Q: What does PBE give for Ga5Pd [I4/mcm]?
A: The formation energy per atom is -0.25 eV atom⁻¹.

Q: What does r2SCAN give for VTa2C2 [Cmcm]?
A: The formation energy per atom is -0.51 eV atom⁻¹.

Task: estimate the r2SCAN result for CuBi2O4 [C2/c].
Answer: formation energy per atom -1.12 eV atom⁻¹

Q: What does r2SCAN give for Mn4Pt [C2/m]?
A: The formation energy per atom is -0.36 eV atom⁻¹.

Q: What does PBE give for AuPt3Tb2Ge2 [P21] (no spin)?
A: The formation energy per atom is -0.91 eV atom⁻¹.

Q: What does r2SCAN give for BiZrBa [I4/mmm]?
A: The formation energy per atom is -0.62 eV atom⁻¹.

Task: estimate the r2SCAN result for Ru5ReZr2B [I4mm].
Answer: formation energy per atom -0.32 eV atom⁻¹

Q: What does r2SCAN+rVV10 give for (H3O)4K3Li(SO4)4 [P1]?
A: The formation energy per atom is -1.48 eV atom⁻¹.